Q: What does HSE06 on r2SCAN geometries give for an H atom (of a hydroxyl; nearest O at 0.970 and 2.62 Å; its O has In at 2.18 Å (which has 5 O), In at 2.20 Å (6 O)) at interstitial H (charge +1; as a hydroxyl; nearest metals In at 2.6 Å, In at 2.6 Å, Ga at 2.8 Å, Zn at 3.4 Å and In at 3.5 Å) in amorphous InGaZnO4 of low density (4.75 g/cm³) (remark: such values missed their lab check, which had only other elements; a learned potential made the glass)?
A: The NQCC C_Q for ²H is 0.294 MHz and the EFG tensor asymmetry is 0.03.

Task: estimate the r2SCAN result for an H atom (neighbours In at 1.81 Å (which has 5 O), In at 2.02 Å (5 O); nearest O at 2.40 and 2.48 Å) at an O vacancy holding two H (charge 0; as two H on metals; the missing O was bonded to 4 In; nearest metals In at 2.1 Å, In at 2.2 Å, In at 2.7 Å, In at 3.0 Å and In at 3.5 Å) in non-crystalline In-Zn oxide of metal composition In:Zn = 2:1 (remark: such values missed their lab check, which had only other elements; a learned potential made the glass; the structure isn't a minimum in HSE06).
Answer: NQCC C_Q for ²H 0.046 MHz and EFG tensor asymmetry 0.43